DFT results

PET-OMat-S (machine-learned potential) gives TaZr4TiN6 [P4mm] a bulk modulus of 251 GPa.
HSE06 gives rhombohedral YTlSTe [R3m] a bulk modulus of 28 GPa.
PBEsol predicts that Hf2NbSn [P4/mmm] has a bulk modulus of 128 GPa.
PET-MAD-S 1.6 (machine-learned potential) predicts that monoclinic BaCuYSe₃ [P2₁/m] has a bulk modulus of 46 GPa.
LDA predicts that trigonal Li₂BaCaAs₂ [P3̄m1] has a bulk modulus of 48 GPa.
PBEsol gives trigonal RuPt₂ [P3̄m1] a bulk modulus of 306 GPa.
MACE-MPA-0 (machine-learned potential) gives InAl4P5 [Imm2] a bulk modulus of 91 GPa.
PBEsol gives monoclinic Ag₂CuZn [C2/m] a bulk modulus of 125 GPa.
HSE06 predicts that cubic NbCr₃C₄ [Pm3̄m] has a bulk modulus of 260 GPa.
PBEsol gives monoclinic Ga₄TeS₃Se₂ [Cm] a bulk modulus of 27 GPa.
HSE06 predicts that cubic BaLu₂O₄ [Fd3̄m] has a bulk modulus of 118 GPa.
PBEsol gives Pb4SSe2Te [P4/mmm] a bulk modulus of 52 GPa.
PBEsol predicts that monoclinic In₃GaTeSe₃ [Pm] (remark: doubtful: it relaxed to a cell whose proportions differ from the given one's by over 8%) has a bulk modulus of 34 GPa.
HSE06 gives tetragonal MoIr₂Cu [P4/mmm] a bulk modulus of 272 GPa.
PBEsol predicts that hexagonal Li₂Ba₂SbBi [P6̄m2] has a bulk modulus of 32 GPa.
BEEF-vdW predicts that tetragonal RbNaMg₂P₂ [P4mm] has a bulk modulus of 27 GPa.
PBEsol gives monoclinic V₂Ti₂CN [Pm] (remark: doubtful: it relaxed to a cell whose proportions differ from the given one's by over 8%) a bulk modulus of 221 GPa.
BEEF-vdW predicts that hexagonal Ca₃Ag [P6̄m2] has a bulk modulus of 20 GPa.
optB88-vdW gives tetragonal AgIn₂AsSe₂ [I4̄m2] a bulk modulus of 46 GPa.
SevenNet-l3i5 (machine-learned potential) predicts that AuPbAs [P3m1] has a bulk modulus of 53 GPa.
rVV10 gives monoclinic Cd₃Zn₃Te₅Se [Cm] a bulk modulus of 33 GPa.
PET-MAD-S 1.6 (machine-learned potential) gives Ti6MoSn [Pm-3] a bulk modulus of 116 GPa.
SevenNet-l3i5 (machine-learned potential) gives hexagonal YTiNi₄Ga₂ [P6̄m2] a bulk modulus of 133 GPa.
rVV10 predicts that MnPtSe4 [P-1] has a bulk modulus of 45 GPa.